First-principles data

compound, space group, system, method, remark, result, expt.
Cl₆IrK₂Na, I4/m, "S_Cl center (2-fold site), 1 in every 18 substituted", r2SCAN, -, calculated largest gap near EF 1.274 eV; calculated HOMO-LUMO gap 0.000 eV, -
In₇Ir₃, Im3̄m, "V_Ir⁰ center, 40-site supercell, μ_Ir at the Ir-rich limit", AM05, doubtful: it includes the strain energy of another functional's geometry, defect formation enthalpy ΔHf 0.4 eV, -
AlPdZr₂, P4/mmm, -, PBEsol, -, volume 18 Å³/atom, -
ZnSiO3, Pnc2, "(010) surface, 3.6 Å film", HISS, -, EA 2.8 eV, -
RbGaSbH, P3m1, "(11-20) surface, 8.7 Å film", r2SCAN+D4, -, ionization energy 4.2 eV, -
dizirconium silicide, I4/mcm, -, r2SCAN, -, unit-cell parameter a 6.632 Å; cell length c 5.293 Å, a = 6.612 Å (tetragonal)
As₄Hf₃Sr, P6₃/mmc, "V_As⁰ center (next to 3 Hf and 3 Sr), supercell size: 48 atoms, reference: pure elements", BEEF-vdW, doubtful: it includes the strain energy of another functional's geometry, defect formation enthalpy ΔHf 2.9 eV, -
NO₃Sr₂Ta, Cmcm, "P_N center, doped with 16.7% phosphorus", WC, -, calculated largest gap near EF 0.614 eV; calculated HOMO-LUMO gap 0.614 eV, -
HgZn2S3, Imm2, "(100) surface, 5.8 Å film", EV93, -, calculated min. direct gap 2.038 eV, -
(110)-oriented GaSr₃Zn₃ surface, P1̄, film thickness 8.4 Å, rev-vdW-DF2, doubtful: it includes the strain energy of another functional's geometry, surface energy 0.8 J m-2, -
CeC3O6H3, R3m, "neutral C interstitial, 26-atom cell", PBEsol, -, DOS near EF (about ±0.4 eV) 0.681 states/eV per atom; maximum spin magnetic moment on a single atom 0.492 μB, -
Nb₁₃Rh₃, Amm2, "V_Nb⁰ center (site 5 of 7), simulation box of 32 atoms", r2SCAN, -, DOS near EF (about ±0.4 eV) 0.866 states/eV per atom, -
Bi₈La₄Zn₃, Fmm2, "Laᵢ⁰ center, supercell size: 30 atoms, reference: pure elements", vdW-DF3-opt2, doubtful: it includes the strain energy of another functional's geometry, defect formation enthalpy ΔHf 1.4 eV, -
SSeSn, -, "Sb_S center in a sheet, 1 in every 12 substituted", r2SCAN, doubtful, ionization energy 6.2 eV, -
SnZnTe2, P63mc, "sheet, 1 layer", rVV10, -, ΔEf -0.2 eV/atom, -
MnSeTe, P3m1, -, LDA, -, DOS near EF (about ±0.2 eV) 0.753 states/eV per atom; Fermi velocity averaged over the Fermi surface 2.998 10⁵ m/s; spin polarisation of the electronic states near the Fermi level -41.37 %; maximum spin magnetic moment on a single atom 2.382 μB; MAE per atom (> 0 for easy axis) 0.137 meV per atom; magnetocrystalline anisotropy constant K (K > 0 for an easy axis) 1.079 MJ/m³, -
Ag₄EuIn₈, C2/m, "V_In⁰ center (site 2 of 4), simulation box of 26 atoms", r2SCAN, -, DOS near EF (about ±0.4 eV) 0.573 states/eV per atom; spin polarisation of the electronic states near the Fermi level 44.22 %; total spin moment ms of the cell 14.1 μB; maximum spin magnetic moment on a single atom 6.544 μB, -
AuNiSr₃, C2/m, -, PET-OMat-S (machine-learned potential), without LO-TO splitting, highest optical phonon frequency at Γ 273 1/cm, -
(112̄0)-oriented CGaTi₂ surface, R3̄m, film thickness 4.6 Å, MS1, -, DOS near EF (about ±0.2 eV) 0.710 states/eV per atom, -
Ba₂Sr₇, -, "thin (101̄1)-oriented layer, ~10 Å thick ({811} of the parent cubic lattice), outermost Sr replaced by Y", PBEsol, -, electron work function 2.6 eV, -
TiTa5C3, R3, -, AM05, -, DOS near EF (about ±0.4 eV) 0.511 states/eV per atom, -
Ti₂V₂W₃, R3̄m, "v_Ti⁰ center, simulation box of 28 atoms", r2SCAN+rVV10, -, DOS near EF (about ±0.4 eV) 1.167 states/eV per atom, -
Al₂NbPd₉, P4/mmm, "Au_Pd center (site 2 of 4), 1 in every 36 substituted", r2SCAN, doubtful, DOS near EF (about ±0.4 eV) 0.370 states/eV per atom, -
(111)-oriented palladium silicide surface, Fm3̄m, film thickness 13.1 Å, PBEsol, -, calculated band gap 0.0 eV, "bulk Pd2Si (P-62m): band gap = 0 eV (a metal, no gap)"
HgMg₃Se₂Te₂, Amm2, -, MACE-MPA-0 (machine-learned potential), -, volume 31 Å³/atom, -
(010)-oriented AlGa₃InP₅ surface, Cm, film thickness 7.8 Å, r2SCAN+D4, -, EA 4.1 eV, -
(110)-oriented Ru₂Ti₃ surface, P4/mmm, film thickness 6.5 Å, PBEsol, -, surface energy 2.6 J m-2, -
Cl₂NbSe₂, P1̄, "2D form, layer count 1", r2SCAN+D3(BJ)-ATM, -, energy of cleavage 0.2 J m-2, -
SrGeF6, P312, -, HSE06, -, unit-cell parameter a 5.356 Å; cell length c 5.046 Å; ρ 3.632 g/cm³; ⟨dNN⟩ 1.883 Å; avg. distance from Ge to its 6 NNs 1.803 Å, -
C₄HgN₄Se₄Zn, P1, "V_C⁰ center, supercell size: 28 atoms, reference: pure elements", HSE06, -, defect formation enthalpy ΔHf 2.1 eV, -
FeNb₃Zr₂, R3̄m, -, r2SCAN, -, unit-cell parameter a 5.602 Å; cell length c 12.29 Å; ρ 7.714 g/cm³; ⟨dNN⟩ 2.747 Å; avg. distance from Nb to its 12 NNs 2.938 Å, -
I₄Mn, P1̄, -, PBEsol+DMFT, -, largest screened d-shell local moment in the paramagnetic phase 3.728 μB; maximum equal-time d-shell moment 3.903 μB, -